First-principles data

Crystal & Symmetry & Case & Method & DOS near EF (about ±0.4 eV) [states/eV per atom] \\
\hline
As4Nb5 & I4/m & substitutional vanadium impurity at the Nb site (12-fold site), sublattice concentration 1/15 & PBEsol & 0.425 \\
Pd5SnTe2 & - & neutral Pd-on-Sn antisite in a sheet, 32-atom cell & r²SCAN+D3(BJ) & 0.523 \\